Computed values

r2SCAN shifted to the HSE06 gap gives KPr(CO3)2 (space group C2/c) a refractive index at 589 nm (at 24° from c) of 1.56, a refractive index at 589 nm (at 46° from a) of 1.69 and a refractive index at 589 nm (along b) of 1.69.

r2SCAN shifted to the HSE06 gap gives RbNb(AsO4)2 (space group C2/m) a refractive index at 589 nm (along b) of 1.79, a refractive index at 589 nm (at 22° from a) of 1.81 and a refractive index at 589 nm (at 27° from c) of 1.83.

r2SCAN+rVV10 shifted to the HSE06 gap predicts that GdErH2I4 (space group P-6m2) has a refractive index at 589 nm (across c) of 2.32 and a refractive index at 589 nm (along c) of 2.30.

r2SCAN+rVV10 shifted to the HSE06 gap predicts that C10H10MnN8O6 (space group P-1) has a refractive index at 589 nm (at 49° from a) of 1.45, a refractive index at 589 nm (at 46° from c) of 1.81 and a refractive index at 589 nm (at 27° from b) of 1.94.